formula & space group & functional & result \\
\hline
ordered Sn$_{0.5}$Ge$_{2.5}$C & R3m, no. 160 & GFN1-xTB (tight binding) & V/N 19 Å³/atom \\
CaSnZn & P6$_3$mc, no. 186 & HSE06 hybrid DFT & calculated E$_{gap}$ 0.0 eV \\
CdF$_6$Pd & R$\bar{3}$, no. 148 & HSE06 hybrid DFT & calculated E$_{gap}$ 3.9 eV \\
CrCu$_2$GaO$_4$ & C2/m, no. 12 & mBEEF & net spin moment 0.0 μ_B/atom \\